Simulation summary

## Fe3Rh5 (Cmmm)
r2SCAN results
remark: metallic, and in good metals electrons carry most of the heat
bulk over shear modulus: 2.69
longitudinal sound speed: 5.62 km/s
transverse sound speed: 2.80 km/s
mean sound speed: 3.14 km/s
Debye temperature: 393 K
minimum lattice thermal conductivity: 1.1 W/(m K)

## strontium copper fluoride (Sr₂CuF₈) (#2)
r2SCAN results
field gradient Vzz (Sr): -6.33 ×10²¹ V/m²
field gradient's asymmetry (Sr): 0.61
quadrupole coupling size (Sr): 46.7 MHz
highest NQR line (Sr): 7.54 MHz
field gradient Vzz (Cu): -26.1 ×10²¹ V/m²
field gradient's asymmetry (Cu): 0.05